HSE06 on r2SCAN+rVV10 geometries gives brookite TiO2 with 4 Al for Ti and 4 Ta for Ti in 8 formula units (lowest-energy configuration found, zero stress) (remark: the same calculation in r2SCAN+rVV10 missed its lab check; these methods wrongly put other TiO2 phases below rutile; the brookite cell's phonons weren't tested) a total energy with respect to the rutile phase of -34.2 meV per formula unit.
a collision-limit estimate on ωB97M(2)//PBE0-D3(BJ) gives the gas-phase reaction As(NCO)3 → As(NCO)2 + NCO (remark: not checked against measurements) an upper limit of log10 k∞ (k∞ in s⁻¹) at 200 °C of -17.3, an upper limit of log10 k∞ (k∞ in s⁻¹) at 300 °C of -11.0 and an upper limit of log10 k∞ (k∞ in s⁻¹) at 400 °C of -6.6.
PBEsol + Landauer transport predicts that the bcc Mo(110) / 7.1 Cl atoms per nm² / bcc W(110) junction (stack given from the bottom up, maximum strain 0.3%, parallel close-packed rows) (remark: the same calculation in r2SCAN missed its lab check on sharp joins of pure metals; an idealized interface; a lower structure may exist) has a resistance-area product of 1.70 fΩ m², a R̄ (incident from bottom Mo) of 68.7 %, a R̄ (incident from top W) of 58.0 % and a Landauer conductance divided by cross-sectional area of 0.3727 ×10¹⁵ S/m².
r2SCAN-D4/SMD//B3LYP-D4 predicts that the combined attack of HF and H₃O⁺ on a Si(OH)₃-NHCH₃ cluster representing SiCN with Si–N bond rupture in aqueous medium (reactants plus 3 explicit H2O, preformed etchant complex conc. 1 M, associative mechanism) (remark: this method missed its lab check) has a G_rel of the reactant complex (RC) at 25 °C, with the infinitely separated reactants set to zero of -39.7 kJ/mol, a free energy of TS1 (Si–F formation with H transfer) relative to the isolated reactants at 25 °C of -22.9 kJ/mol, a G_rel of the intermediate (adduct, 25 °C, separated reactants as reference) of -71.9 kJ/mol, a ΔG(separated reactants → TS2) for Si–N bond cleavage with transfer of hydrogen at 25 °C of -35.0 kJ/mol and a Gibbs free energy of the product complex relative to the separated reactants at 25 °C of -122.8 kJ/mol.
HSE06 on r2SCAN+rVV10 geometries gives wurtzite-structure AlN with 12.5% of its cation sites occupied by Sc (stress-free, single Al₄₂Sc₆N₄₈ special quasirandom structure, lowest-barrier path found without constraints for polarization reversal in 48 formula units) (remark: not checked against measurements) a barrier height for polarization switching of 76.5 meV per formula unit.
RPBE//rev-vdW-DF2 gives CCHCHC adsorbed on Ru(10-11) (remark: the same calculation in rev-vdW-DF2 missed its lab check) a ΔE_form (ref. CH₄(g) and H₂(g)) of 4.29 eV.
HSE06 predicts that the point defect Li_Al in 2H-AlN (ground-state structure at each charge state q) (remark: not checked against measurements) has a lowest eigenvalue of the elastic dipole tensor in charge state 0 (positive for lattice expansion) of 3.6 eV, a second-largest principal component of the elastic dipole tensor for charge state 0 (positive if the defect expands the lattice) of 5.5 eV and a P1 in the 0 charge state (elastic dipole principal values ordered P1 ≥ P2 ≥ P3, positive for dilatation of the crystal) of 8.7 eV.
PW6B95-D3(BJ)//ωB97X-D3(BJ) predicts that the product complex of the gas-phase ligand exchange SiBr4 + AlCl3 → SiBr3Cl + AlBrCl2 (singlet) (remark: not checked against measurements) has a relative enthalpy ΔH at 298 K (isolated reactants taken as zero) of -40.3 kJ/mol.
collision-limit rate theory on PBE0-D3(BJ)//ωB97X-D3(BJ) gives the gas-phase formation of MoO(CH₃O)Cl₂ and HCl from MoOCl₃ and CH₃OH by protonolysis (remark: the same calculation in ωB97M-V missed its lab check on rates; no saddle was found, and the real rate may be far lower) an upper bound on log10(k∞/cm³ molecule⁻¹ s⁻¹) at 100 °C of -10.7, an upper bound on log10(k∞/cm³ molecule⁻¹ s⁻¹) at 200 °C of -10.7, an upper bound on log10(k∞/cm³ molecule⁻¹ s⁻¹) at 300 °C of -10.6 and an upper bound on log10(k∞/cm³ molecule⁻¹ s⁻¹) at 400 °C of -10.6.
HSE06 ΔSCF on r2SCAN geometries gives the (Sb_Si–Oᵢ) defect complex in diamond cubic Si (Fd-3m, #227) (charge +1, atom: O with 2 Si at 1.60 to 1.62 Å, part of the defect) (remark: such values missed their lab check; one k-point can split like atoms by about 0.3 eV) an O 1s XPS chemical shift vs. interstitial O (q = 0) of 0.46 eV.
r2SCAN predicts that B2 AuMg (r2SCAN-relaxed structure) has a ρλ at constant λ of 8.79 ×10⁻¹⁶ Ω m².
HSE06 on r2SCAN geometries gives a Ga atom (bonded to 4 O; 3.56 Å from the defect) at an O vacancy holding one H (charge -1; as H on metal; the missing O was bonded to 3 In and 1 Ga; nearest metals Ga at 1.7 Å, In at 1.8 Å, In at 2.5 Å, Ga at 3.6 Å and Ga at 3.7 Å) in amorphous InGaO_x (In/Ga = 1/1) (remark: such values missed their lab check; a learned potential made the glass; metals trap two of the electrons, and in HSE06 such forms are almost never as stable as charge +1) a nuclear quadrupole coupling constant C_Q of ⁷¹Ga of 10.8 MHz.
HISS predicts that the point defect Fᵢ in GaInO₄Zn (P2/m, #10) (cation-ordered cell, M = 3 μB at charge +2, M = 2 μB at charge +1, metastable structure in charge state +1) (remark: the same atoms are lower as another defect) has an offset ΔQ of the potential energy curve minima for charge states +2 and +1 of 3.89 amu^½ Å and a maximum ionic displacement between the +2 and +1 charge states of 0.30 angstrom.
LDA on r2SCAN+rVV10 geometries gives a shorted capacitor of tetragonal (P4mm) BaTiO3 (001) between Ir(001) electrodes (16 cation planes thick, ending in TiO2 below and BaO above, fcc Ir strained to fit the film, abrupt single-domain model) (remark: not checked against measurements) an energy of the up-polarized state relative to the down-polarized state of -0.30 J m-2.
rev-vdW-DF2 predicts that SiBr₂Cl₂(ads) → SiBr₂Cl(ads) + Cl(ads) on Si-terminated TaSi₂(10-12) (remark: this method missed its lab check) has an activation energy from the adsorbed reactant of 0.59 eV and a transition-state energy referenced to the vapor-phase reactant of 0.12 eV.
r2SCAN predicts that interstitial H near the interface of amorphous Al2O3 on amorphous SiO2 (3.5 Å into the amorphous SiO2 from interface 2, bonded to 1 O at charge +1, bonded to 2 Al at charge -1, Fermi level at the VBM of amorphous Al2O3, against H2 molecules) (remark: one site in one model; its depth differs with its charge; not checked against measurements) has a defect formation energy in charge state -1 of 3.63 eV.